Task: estimate the r2SCAN with semicore states result for an O atom (bonded to 1 In and 2 Ga at 1.86 to 2.15 Å) in amorphous In-Ga oxide (In:Ga = 1:1) (defect-free, quenched sample 3) (remark: such values missed their lab check; a learned potential made the glass).
Answer: ¹⁷O quadrupole coupling C_Q (eQV_zz/h) 4.85 MHz

Task: estimate the LAK on r2SCAN geometries result for an O atom (bonded to 1 Ga and 3 Zn; 3.79 Å from the defect) at interstitial H (charge +1; as a hydroxyl; nearest metals In at 2.6 Å, In at 2.6 Å, Zn at 2.8 Å, In at 2.8 Å and Zn at 3.0 Å) in amorphous InGaZnO4 of low density (4.75 g/cm³) (remark: such values missed their lab check; a learned potential made the glass).
Answer: ¹⁷O quadrupole coupling C_Q (eQV_zz/h) 1.21 MHz